Simulation summary

hybrid DFT (HSE06) run on Pb₃Sn₂SSe₄ (100) (I4/mmm, tetragonal), 8.5 Å thin film finished: calculated band gap Eg = 1.36 eV